{"compound": "TaBa3N3", "space_group": "Cmcm, #63", "method": "LAK", "hole mass (harmonic mean over directions) [m_e]": 0.988}
{"compound": "Bi2MgTe4", "space_group": "R-3m, #166", "method": "r²SCAN+D3(BJ)", "hole mass (harmonic mean over directions) [m_e]": 0.362}
{"compound": "Zr4Pd4In2BiSb", "space_group": "I-4", "method": "HSE06", "hole mass (harmonic mean over directions) [m_e]": 0.530, "energy of mixing from Zr2Pd2InSb and Zr2Pd2InBi in the I-42d structure [meV/atom]": 0.558}
{"compound": "NbTaSnO6", "space_group": "Cm, #8", "method": "r2SCAN", "remark": "doubtful", "hole mass (harmonic mean over directions) [m_e]": 2.282}
{"compound": "Ca4GeTe5", "space_group": "I4, #79", "method": "TASK", "hole mass (harmonic mean over directions) [m_e]": 0.893}
{"compound": "In2Al5GaTe3SeS4", "space_group": "Cm", "method": "r²SCAN+D3(BJ)", "hole mass (harmonic mean over directions) [m_e]": 0.371, "energy of mixing from In2Al5GaTe4S4 and In2Al5GaSe4S4 in the Cm structure [meV/atom]": 4.744}
{"compound": "TlNaCl4", "space_group": "I4_1/a, #88", "method": "PBEsol", "remark": "doubtful", "hole mass (harmonic mean over directions) [m_e]": 2.884}
{"compound": "PtPdK2RbCsTe4", "space_group": "P1, #1", "method": "r2SCAN", "remark": "doubtful", "hole mass (harmonic mean over directions) [m_e]": 0.809}
{"compound": "Cd3Mg3SSe5", "space_group": "Cm, #8", "method": "r2SCAN", "hole mass (harmonic mean over directions) [m_e]": 0.486, "shear modulus (Hill average) [GPa]": 16.51, "Young's modulus (Hill average) [GPa]": 44.83, "energy of mixing from Cd6SSe5 and Mg6SSe5 in the P31m structure [meV/atom]": 5.646, "Poisson's ratio (Hill average)": 0.358, "longitudinal speed of sound in a polycrystal [km/s]": 4.159}
{"compound": "perovskite CaRbH3", "method": "HSE06", "hole mass (harmonic mean over directions) [m_e]": 1.716, "shear modulus (Hill average) [GPa]": 19.92, "Young's modulus (Hill average) [GPa]": 47.22, "elastic constant C11 [GPa]": 53.40, "elastic constant C12 [GPa]": 10.81, "elastic constant C44 [GPa]": 19.05}
{"compound": "MnMg2I4Br2", "space_group": "C2/m, #12", "method": "rVV10", "remark": "doubtful", "hole mass (harmonic mean over directions) [m_e]": 0.868}
{"compound": "ordered Hg0.25Zn0.5Cd0.25S", "space_group": "Pm, #6", "method": "PBEsol+D3", "hole mass (harmonic mean over directions) [m_e]": 0.260}
{"compound": "Tl3Rb2KI6", "space_group": "C2/m, #12", "method": "r2SCAN", "remark": "doubtful", "hole mass (harmonic mean over directions) [m_e]": 1.289}
{"compound": "AgZnPO4", "space_group": "I-4", "method": "HSE06", "remark": "doubtful", "hole mass (harmonic mean over directions) [m_e]": 3.877}
{"compound": "AlYCO", "space_group": "R-3m, #166", "method": "N12", "hole mass (harmonic mean over directions) [m_e]": 0.390}
{"compound": "Cs2GeCl5Br", "space_group": "I4mm, #107", "method": "r²SCAN+SOC", "hole mass (harmonic mean over directions) [m_e]": 1.741}
{"compound": "ScIn2LaO6", "space_group": "P1, #1", "method": "r2SCAN", "remark": "doubtful", "hole mass (harmonic mean over directions) [m_e]": 3.853}
{"compound": "SnMgBr6", "space_group": "R-3, #148", "method": "PBEsol", "remark": "doubtful: it relaxed to a cell whose proportions differ from the given one's by over 8%", "hole mass (harmonic mean over directions) [m_e]": 0.580}
{"compound": "ZrBr2I2", "space_group": "C2/c, #15", "method": "r²SCAN+D3(BJ)", "hole mass (harmonic mean over directions) [m_e]": 0.761}
{"compound": "ordered Zn0.5Hg0.5Se", "space_group": "Cm, #8", "method": "HSE06", "hole mass (harmonic mean over directions) [m_e]": 0.215, "energy of mixing from ZnSe and HgSe in the P63mc structure [meV/atom]": 18.35}
{"compound": "ordered Sb2Se0.5S0.5Te2", "space_group": "Pm, #6", "method": "r²SCAN+D3(BJ)", "hole mass (harmonic mean over directions) [m_e]": 0.205, "highest zone-centre vibration of the computed cell [cm⁻¹]": 237.6, "energy of mixing from Sb2SeTe2 and Sb2STe2 in the P2/m structure [meV/atom]": -0.110}
{"compound": "WLa2N4", "space_group": "Fddd, #70", "method": "r²SCAN+SOC", "remark": "doubtful", "hole mass (harmonic mean over directions) [m_e]": 1.370}
{"compound": "As2O3", "space_group": "C2", "system": "sheet, 3 layers", "method": "rVV10", "hole mass (harmonic mean over directions) [m_e]": 1.341}
{"compound": "AlAgSSe", "space_group": "Cc, #9", "method": "r2SCAN", "hole mass (harmonic mean over directions) [m_e]": 0.626, "shear modulus (Hill average) [GPa]": 19.20, "Young's modulus (Hill average) [GPa]": 52.33, "Poisson's ratio (Hill average)": 0.363, "longitudinal speed of sound in a polycrystal [km/s]": 4.461, "transverse speed of sound in a polycrystal [km/s]": 2.070}